DFT results

Task: estimate the LDA result for a sheet of InSbSSe2 in P3m1 (2 layers).
Answer: harmonic mean of the directional hole effective masses 0.420 m_e

Task: estimate the GGA-PBEsol result for monoclinic CsKNH₅ in Cm (remark: doubtful).
Answer: harmonic mean of the directional hole effective masses 6.532 m_e

Q: What does r²SCAN give for trigonal HgSnS in P3m1 (remark: doubtful: the gap is so narrow that the bands may be inverted)?
A: The harmonic mean of the directional hole effective masses is 0.459 m_e.

Task: estimate the GGA-PBEsol result for tetragonal AgZnCdAlS₄ in I4̄.
Answer: harmonic mean of the directional hole effective masses 0.526 m_e, modulus of rigidity (Hill average) 23.24 GPa, Young's modulus (Voigt–Reuss–Hill average) 62.95 GPa, Γ-point frequency of the computational cell's topmost phonon branch 425.6 1/cm, formation energy referenced to the I4̄2m phases of AgZn₂AlS₄ and AgCd₂AlS₄ -1.959 meV atom⁻¹ and Voigt-Reuss-Hill Poisson ratio ν_VRH 0.354

Task: estimate the GGA-PBEsol result for rhombohedral Mg₂Cd₃S₃Se₂ in R3m.
Answer: harmonic mean of the directional hole effective masses 0.343 m_e, modulus of rigidity (Hill average) 16.57 GPa, Young's modulus (Voigt–Reuss–Hill average) 45.18 GPa, elastic constant C11 82.41 GPa and elastic constant C12 43.69 GPa

Q: What does rev-vdW-DF2 give for a sheet of Hf4SnS10 in C2/m (2 layers)?
A: The harmonic mean of the directional hole effective masses is 0.339 m_e.

Q: What does TASK give for AgCuAl2Se4 in Amm2?
A: The harmonic mean of the directional hole effective masses is 0.745 m_e.

Task: estimate the PBEsol+D3 result for BiSbSe2Te in R3m.
Answer: harmonic mean of the directional hole effective masses 0.267 m_e